At the r²SCAN+rVV10 with HSE06 band edges level, orthorhombic BaZnF4(010) covered by hexagonal NbN(10-10) (remark: this method failed a lab check: a barrier's change between two metals on one substrate) shows an electron barrier of 2.69 eV and a hole barrier of 4.48 eV. At the r²SCAN+rVV10 with HSE06 band edges level, fluorite CaF2(111) covered by trigonal Sb2Te(0001) (remark: this method failed a lab check: a barrier's change between two metals on one substrate) shows an electron barrier of 4.57 eV and a hole barrier of 4.92 eV.